At the HSE06@PBE level, SnGeSe2 (Pmc21, No. 26) (uniaxial strain ε = -3% along [100]) shows a computed energy gap of 1.00 eV.

According to RPBE, Cr3Si-type Nb3Al has an electronic DOS in a window of about ±0.2 eV centered on the Fermi energy of 1.458 states/eV per atom.